Calculated properties

We ran HSE06 on r2SCAN geometries on an O atom (neighbours Zn at 1.92 Å (which has 4 O), Ga at 1.94 Å (4 O), Zn at 1.96 Å (4 O); 2.64 Å from the defect) at an O vacancy holding one H (charge -1; as H on metal; the missing O was bonded to 2 Ga and 1 Zn; nearest metals Ga at 1.9 Å, Zn at 2.1 Å, Ga at 2.7 Å, Ga at 3.1 Å and Zn at 3.4 Å) in amorphous form of InGaZnO<sub>4</sub> (remark: such values missed their lab check; a learned potential made the glass; it may ionize in a larger cell; metals trap two of the electrons, and in HSE06 such forms are almost never as stable as charge +1; the sign means little, as η is near 1) and found that its oxygen-17 quadrupolar coupling C_Q is 3.77 MHz and its asymmetry parameter η of the electric field gradient tensor is 0.87.